Computed values

According to r2SCAN, HfZr2NiAg2Al3 [Amm2, orthorhombic] has an absorption of a small sphere in water (400 to 700 nm) of 15 μm²/μm³ and an absorption of a small sphere in water (700 to 1350 nm) of 5.2 μm²/μm³.

At the r2SCAN level, La2CuGa3 intermetallic [Fmmm, orthorhombic] shows an absorption of a small sphere in water (400 to 700 nm) of 18 μm²/μm³ and an absorption of a small sphere in water (700 to 1350 nm) of 8.3 μm²/μm³.

At the r2SCAN level, ZrTaMo intermetallic [Imma, orthorhombic] shows an absorption of a small sphere in water (400 to 700 nm) of 10 μm²/μm³ and an absorption of a small sphere in water (700 to 1350 nm) of 3.8 μm²/μm³.

At the r2SCAN level, Hf3GeC [Cmcm, orthorhombic] shows an absorption of a small sphere in water (400 to 700 nm) of 14 μm²/μm³ and an absorption of a small sphere in water (700 to 1350 nm) of 7.1 μm²/μm³.

According to r2SCAN, Y3Pd3Al8 [Immm] has an absorption of a small sphere in water (400 to 700 nm) of 14 μm²/μm³ and an absorption of a small sphere in water (700 to 1350 nm) of 3.9 μm²/μm³.

At the r2SCAN level, Sr2IrZn3Sn4 [P-4m2] shows an absorption of a small sphere in water (400 to 700 nm) of 18 μm²/μm³ and an absorption of a small sphere in water (700 to 1350 nm) of 6.5 μm²/μm³.

At the r2SCAN level, PaPd6In intermetallic [P4/mmm, tetragonal] shows an absorption of a small sphere in water (400 to 700 nm) of 10 μm²/μm³ and an absorption of a small sphere in water (700 to 1350 nm) of 2.7 μm²/μm³.

At the r2SCAN level, MgTiCo4 intermetallic [F-43m, cubic] shows an absorption of a small sphere in water (400 to 700 nm) of 13 μm²/μm³ and an absorption of a small sphere in water (700 to 1350 nm) of 3.8 μm²/μm³.

According to r2SCAN, V2MoRu [P4/mmm] has an absorption of a small sphere in water (400 to 700 nm) of 8.2 μm²/μm³ and an absorption of a small sphere in water (700 to 1350 nm) of 3.1 μm²/μm³.

At the r²SCAN+rVV10 level, AgSn2SbSe4 [P2/m, monoclinic] shows an absorption of a small sphere in water (400 to 700 nm) of 13 μm²/μm³ and an absorption of a small sphere in water (700 to 1350 nm) of 3.1 μm²/μm³.

At the r2SCAN level, TiPt12In3 intermetallic [P4/mmm, tetragonal] shows an absorption of a small sphere in water (400 to 700 nm) of 10 μm²/μm³ and an absorption of a small sphere in water (700 to 1350 nm) of 3.0 μm²/μm³.

According to r2SCAN, MoPdP2 (molybdenum palladium phosphide) [P63/mmc, hexagonal] has an absorption of a small sphere in water (400 to 700 nm) of 11 μm²/μm³ and an absorption of a small sphere in water (700 to 1350 nm) of 4.9 μm²/μm³.